Calculated properties

compound, symmetry, case, expt., method, result
YCo2Si2, #139, external pressure of 10 GPa, -, vdW-DF-C09, N(E) within ~0.2 eV of EF 0.543 states/eV per atom
Hf8Zn, I4/mmm, at 3 GPa, -, DFT (PBEsol), N(E) within ~0.2 eV of EF 1.012 states/eV per atom
Ba2CuP2, #36, -, -, WC, N(E) within ~0.2 eV of EF 0.614 states/eV per atom
BaCuGa3, I4mm, +2.4% biaxial strain in the (001) plane, -, HSE06 hybrid DFT, N(E) within ~0.2 eV of EF 0.342 states/eV per atom
TiPtRu2Si4, #6, lattice parameters set to TiPtNi2Si4 values, -, LAK, N(E) within ~0.2 eV of EF 0.524 states/eV per atom
MoB, I41/amd, +2% uniaxial strain along [001], -, HSEsol, N(E) within ~0.2 eV of EF 0.261 states/eV per atom; E_strained − E_unstrained 6.444 meV atom⁻¹; stress along the uniaxial loading direction (positive for tension) 10.24 GPa
MgSnZnSe3, P3m1, -, -, WC, N(E) within ~0.2 eV of EF 0.061 states/eV per atom
NiPd2Fe, #123, +1% biaxial strain parallel to (001), -, MVS, N(E) within ~0.2 eV of EF 0.599 states/eV per atom; average band velocity magnitude at EF 3.549 10⁵ m/s; near-EF spin polarization -60.48 %; maximum local spin moment 3.422 μ_B
Ti2HfVN4, #160, +3% biaxial strain parallel to (0001), -, r2SCAN meta-GGA, N(E) within ~0.2 eV of EF 0.515 states/eV per atom; E_strained − E_unstrained 28.29 meV atom⁻¹; direction-averaged in-plane stress σip (positive for tension) 15.16 GPa
Pd4Ag2Au, Immm, -, -, DFT-LDA, N(E) within ~0.2 eV of EF 0.917 states/eV per atom
AgCu2TiSe4, #121, -, -, r2SCAN meta-GGA, N(E) within ~0.2 eV of EF 0.796 states/eV per atom
B1 InP, -, -, "InP (F-43m): shear modulus 33 GPa, Young's modulus 86 GPa", HSEsol, N(E) within ~0.2 eV of EF 0.432 states/eV per atom; average band velocity magnitude at EF 8.038 10⁵ m/s; shear modulus (VRH average) 47.42 GPa; Young's modulus (Voigt–Reuss–Hill average) 121.7 GPa; C11 178.6 GPa; C12 51.15 GPa